Within HISS+SOC, MgTiZn (P4/nmm, #129) (lattice fixed to that of MgHfZn) is found to have a density of states within about 0.2 eV of the Fermi level of 0.469 states/eV per atom.
Within r²SCAN+SOC, SrIrCuZn (R3m, #160) is found to have a density of states within about 0.2 eV of the Fermi level of 0.422 states/eV per atom and a mean Fermi velocity of 4.760 10⁵ m/s.
Ti3TaAl2N2 (P3m1) was studied in DFT-HSE06, where its density of states within about 0.2 eV of the Fermi level equals 0.317 states/eV per atom.
HfFe5 (F-43m) (at 2.5 GPa) was studied in r²SCAN+SOC, where its density of states within about 0.2 eV of the Fermi level equals 0.377 states/eV per atom, its largest spin moment on one atom equals 3.040 μB and its largest orbital moment on one atom, in size equals 0.044 μB.
Ba3MgO (Pm-3m) was studied in DFT (LDA), where its density of states within about 0.2 eV of the Fermi level equals 1.038 states/eV per atom, its shear modulus (Hill average) equals 13.56 GPa, its Young's modulus (Hill average) equals 36.24 GPa, its elastic constant C11 equals 47.46 GPa, its elastic constant C12 equals 31.50 GPa and its elastic constant C44 equals 19.35 GPa.
Within vdW-DF, Mg2Pd3Sb (P-3m1, #164) ((0001) in-plane biaxial strain of -1.2%) is found to have a density of states within about 0.2 eV of the Fermi level of 0.346 states/eV per atom, an energy relative to the unstrained cell of 2.853 meV/atom and a mean in-plane stress, positive in tension of -1.960 GPa.
TaNb4Mo (Cmmm, #65) (uniaxial strain ε = -2% along [100]) was studied in vdW-DF3-opt2, where its density of states within about 0.2 eV of the Fermi level equals 1.195 states/eV per atom.
gray tin (Sn) (uniaxial strain ε = -1% along [110]) was studied in v2-sregTM, where its density of states within about 0.2 eV of the Fermi level equals 0.039 states/eV per atom.
Hf2CN (P4/nmm, #129) was studied in DFT-r2SCAN, where its density of states within about 0.2 eV of the Fermi level equals 0.187 states/eV per atom.
Within DFT-PBEsol, MgZnAl (Cmcm, #63) is found to have a density of states within about 0.2 eV of the Fermi level of 0.340 states/eV per atom, a Drude plasma energy (mean over directions) of 7.906 eV and a resistivity times mean free path, ρλ (mean over directions) of 9.153 10⁻¹⁶ Ω m².
Within DFT (LDA), Ba2ScO4 (I4/mmm) is found to have a density of states within about 0.2 eV of the Fermi level of 1.043 states/eV per atom.
Ba2IrO4 (I4/mmm, #139) (uniaxial strain ε = -1.5% along [110]) was studied in DFT (LDA), where its density of states within about 0.2 eV of the Fermi level equals 0.489 states/eV per atom, its energy relative to the unstrained cell equals 2.065 meV/atom and its uniaxial stress, positive in tension equals -2.929 GPa.
RuTi3CN (Amm2, #38) (lattice fixed to that of HfTi3CN) was studied in DFT-r2SCAN, where its density of states within about 0.2 eV of the Fermi level equals 0.600 states/eV per atom.
Within DFT-HSE06, BaMgAu2Si2 (P-3m1) is found to have a density of states within about 0.2 eV of the Fermi level of 0.372 states/eV per atom.
ScRhPtIn (I-4m2, #119) was studied in DFT-r2SCAN, where its density of states within about 0.2 eV of the Fermi level equals 0.275 states/eV per atom, its mean Fermi velocity equals 7.372 10⁵ m/s, its Drude plasma energy (mean over directions) equals 5.073 eV, its Drude plasma energy (in the basal plane) equals 2.740 eV, its Drude plasma energy (along c) equals 7.885 eV and its resistivity times mean free path, ρλ (mean over directions) equals 15.42 10⁻¹⁶ Ω m².
Within DFT-HSE06, MgHg2Sn2Se5 (R3m) is found to have a density of states within about 0.2 eV of the Fermi level of 0.126 states/eV per atom.